Simulation summary

Dissolved Na in Al3Sc (space group Pm-3m) (rich limits set by the pure elements or spontaneous vacancies, ignoring other compounds) was studied in PBEsol on r2SCAN geometries (remark: the same calculation in r2SCAN missed its lab check), where its Al-rich equilibrium activation enthalpy of diffusion via V_Al, with its most stable site as the zero of energy equals 3.61 eV and its Q (V_Al mechanism, equilibrium, Sc-rich, from the most stable site) equals 1.93 eV.